First-principles data

Compound  Space group  Functional  Cell volume per atom [Å^3/atom]
In₃Sc₂Sr  #123  r²SCAN  25.5
Pd3PtAl4  R3  r²SCAN  14.4